amorphous SiO2 with 4.1×10¹⁴ OH/cm², reaction O-H* + Zr(NMe2)4 → O-Zr(NMe2)3* + HNMe2 (Zr(NMe2)4 = tetrakis(dimethylamido)zirconium) at a full inhibitor layer of acetic acid (bound by AcOH + OH* → C2H3O2* + H2O; 3.4 per nm²), lateral cell area 1.45 nm², under 10 Pa of gas
functional: transition-state theory on ωB97M-V//r2SCAN+rVV10
remark: not checked against measurements; from a constrained structure, not a true saddle; one patch of a glass that a learned potential made; the slab has a lower form; with estimated vibrations
log10 of the net rate per site in s⁻¹, ignoring competing reactions (150 °C): -5.5
log10 of the net rate per site in s⁻¹, ignoring competing reactions (250 °C): -5.4
log10 of the net rate per site in s⁻¹, ignoring competing reactions (350 °C): -5.4

AlN(0001) with 75% of the surface Al atoms bearing NH2 and 25% bearing NH3, reaction NH2* + BuPO3H2 → O2P(OH)Bu* + NH3 (BuPO3H2 = butylphosphonic acid), lateral cell area 1.00 nm², under 10 Pa of gas
functional: transition-state theory on HSE06-D3(BJ)//r2SCAN+rVV10
remark: r2SCAN+rVV10 missed its lab check on sticking probabilities; a higher saddle may lie on the way; the polar slab has an unscreened field; with estimated vibrations
log10 of the net rate per site in s⁻¹, ignoring competing reactions (150 °C): -25.5
log10 of the net rate per site in s⁻¹, ignoring competing reactions (250 °C): -21.1
log10 of the net rate per site in s⁻¹, ignoring competing reactions (350 °C): -18.1
log10 of the net rate per site in s⁻¹, ignoring competing reactions (450 °C): -16.0